{"formula": "(11-20)-oriented HfOTe surface", "sg": "P3m1", "case": "slab thickness = 7.1 Å", "xc": "r²SCAN", "electron affinity χ [eV]": 4.12}